First-principles data

## Hf2N2O (P2)
SevenNet-l3i5+D3(BJ) (machine-learned potential) results
ΔE relative to the P2/c configuration: -0.803 meV per atom